B2 GaCo (space group Pm-3m), shear strain of +6.75% between the [001] and [110] directions / HSE06 / electronic density of states near the Fermi level (within about 0.2 eV) 0.274 states/eV per atom / average vF 4.074 10⁵ m/s / E_strained − E_unstrained 19.52 meV atom⁻¹ / shear stress component 8.220 GPa
SrCaAgP (space group F-43m) / PBEsol / E_f -0.65 eV atom⁻¹
PtTa (space group Pmma), +2% axial strain along [001] at fixed cross-section / PBEsol (remark: without LO-TO splitting) / top zone-centre optical mode 176 cm-1
gallium(II) oxide (space group I4/mmm) / MACE-MPA-0+D3(BJ) (machine-learned potential) / E_f -1.70 eV atom⁻¹